formula  space group  case  theory  result
γ′-Ni₃Ga  -  -  DFT (PBE)  electronic DOS in a window of about ±0.2 eV centered on the Fermi energy 0.896 states/eV per atom; mean Fermi speed 2.415 10⁵ m/s; spin polarization around the Fermi energy -39.86 %; maximum local spin moment 0.270 μ_B
Zr₂HfCN₂  P3m1, #156  at the lattice parameters of Ti₂HfCN₂  DFT (PBEsol)  electronic DOS in a window of about ±0.2 eV centered on the Fermi energy 0.251 states/eV per atom